r2SCAN+rVV10 gives the Si-O• defect near the SiO$_{2}$/Si(001) interface in interface model 3 (5.3 Å into the amorphous SiO2 from interface 1, total charge 0, reaction: O-H + H′2 → O-H′ + HH′) (remark: one path at one site in one model; the products have a lower arrangement; the same calculation in HSE06 missed its lab check) a final-state energy E$_{FS}$ measured from the neutral passivated site and gas-phase H$_{2}$ at infinite separation of -0.02 eV.
DFT (r2SCAN) gives a dangling bond on Si back-bonded to one Ge, one O and one Si near the interface between SiO$_{2}$ and Si$_{0.5}$Ge$_{0.5}$(001) strained to the Si lattice (0.7 Å into the Si0.5Ge0.5 from interface 2, total charge 0, reaction: Si-H + H′2 → Si-H′ + HH′) (remark: one path at one site in one model; the products have a lower arrangement; the same calculation in HSE06 missed its lab check) a final-state energy E$_{FS}$ measured from the neutral passivated site and gas-phase H$_{2}$ at infinite separation of 0.85 eV.